First-principles data

unsupported 3-cation-layer (111) slab cleaved from ferroelectric o-HfO2 (Pca21), polar axis along c, 4 × (O → 2 F) per face per 45 Å² cell, face polarity as cut
functional: LDA on r2SCAN+rVV10 geometries
remark: not checked against measurements; the film left that phase as it relaxed, and what it became depends on the search
excess energy per surface area (mean of both faces, relative to the crystal and free HF and H2O at 0 K): -1.011 J/m²
energy relative to the bulk monoclinic (P21/c) phase and free HF and H2O at 0 K: -423.6 meV per cation
energy change from the bare film (per O replaced by 2 F, taking up HF and giving off H2O, negative if favorable): -1.821 eV
vacuum level at the polarization's positive face minus that at its negative face: 0.39 eV